MnB2O4 in I-4 / PET-OMat, quasi-harmonic to first order, on a structure that the potential relaxed and DFT didn't / αc (300 K, MLIP): 11.5 10⁻⁶/K
orthorhombic silicon diphosphide in Pmc2₁ / a learned potential, quasi-harmonic to first order, on a structure that the potential relaxed and DFT didn't / αc (300 K, MLIP): 4.7 10⁻⁶/K
cubic Ag₂GdMg in Fm-3m / a learned potential, quasi-harmonic to first order, on a structure that the potential relaxed and DFT didn't / αc (300 K, MLIP): 15.1 10⁻⁶/K